HSE06 on r2SCAN geometries predicts that an O atom (bonded to 3 Ga at 1.80 to 1.92 Å) in amorphous GaZnO_x (Ga/Zn = 5/1) (defect-free, quenched sample 3) (remark: such values missed their lab check; a learned potential made the glass) has a ¹⁷O quadrupole coupling constant (C_Q) of 5.59 MHz.